Formula, Space group, System, Method, Remark, Result
Ni3Cu3Sn2, Pmm2, +1% biaxial strain in the (001) plane, PBE, -, lattice parameter along the a axis 4.351 Å; b-axis length 5.484 Å; unit-cell parameter c 4.626 Å; density 9.089 g/cm³; ⟨d_NN⟩ 2.611 Å; min. Cu–1NN distance 2.554 Å
ScInGa₂O₆, R3, +1.6% biaxial strain in the (0001) plane, PBE, -, lattice parameter along the a axis 5.361 Å; unit-cell parameter c 13.92 Å; density 5.681 g/cm³; ⟨d_NN⟩ 2.046 Å; min. In–1NN distance 2.131 Å; distance from indium to the furthest atom in its first coordination sphere 2.324 Å
VMo₃C₂, Pc, -, PBEsol, -, lattice parameter along the a axis 4.651 Å; b-axis length 5.946 Å; unit-cell parameter c 5.131 Å; density 8.492 g/cm³; ⟨d_NN⟩ 2.050 Å; conventional unit cell angle β 90.46 °
CaMgFeH₆, F4̄3m, -, PBEsol, -, lattice parameter along the a axis 6.650 Å; density 2.852 g/cm³; ⟨d_NN⟩ 1.750 Å; min. Ca–1NN distance 2.353 Å; distance from calcium to the furthest atom in its first coordination sphere 2.353 Å
BaSrHf₂O₆, Pmm2, +3.6% uniaxial strain along [001], PBE, -, lattice parameter along the a axis 4.153 Å; b-axis length 5.846 Å; unit-cell parameter c 6.126 Å; density 7.570 g/cm³; ⟨d_NN⟩ 2.220 Å; min. Ba–1NN distance 2.919 Å
Gd₃WB₇, Cmcm, -, PBE+U, -, lattice parameter along the a axis 3.490 Å; b-axis length 16.22 Å; unit-cell parameter c 9.561 Å
Al₄SeS₃, P3m1, -, PBE+D3(BJ), -, lattice parameter along the a axis 3.592 Å; unit-cell parameter c 15.87 Å; density 2.651 g/cm³; ⟨d_NN⟩ 2.348 Å
NiMn₂Te₄, Fd3̄m, -, PBE, doubtful, lattice parameter along the a axis 11.13 Å; density 6.543 g/cm³; ⟨d_NN⟩ 2.565 Å
PdNi₃GeSi₃, Pm, -2.25% biaxial strain in the (100) plane, PBEsol, -, lattice parameter along the a axis 5.442 Å; b-axis length 3.295 Å; unit-cell parameter c 5.629 Å; density 7.229 g/cm³; ⟨d_NN⟩ 2.306 Å; min. Ge–1NN distance 2.290 Å
CdZnO₂, P3m1, -0.75% biaxial strain in the (0001) plane, PBE, -, lattice parameter along the a axis 3.389 Å; unit-cell parameter c 17.27 Å; density 6.085 g/cm³; ⟨d_NN⟩ 2.054 Å; min. O–1NN distance 1.962 Å; distance from oxygen to the furthest atom in its first coordination sphere 2.214 Å
InAlSb₂, R3m, -1% uniaxial strain along [0001], PBE, -, lattice parameter along the a axis 4.551 Å; unit-cell parameter c 22.04 Å; density 4.856 g/cm³; ⟨d_NN⟩ 2.729 Å; min. Sb–1NN distance 2.675 Å; distance from antimony to the furthest atom in its first coordination sphere 2.852 Å
MnFeSSe, -, atomically thin sheet, PBEsol, doubtful, lattice parameter along the a axis 3.542 Å; b-axis length 3.753 Å; ⟨d_NN⟩ 2.231 Å; thickness between the outermost atoms 2.698 Å; min. S–1NN distance 2.185 Å; distance from sulfur to the furthest atom in its first coordination sphere 2.205 Å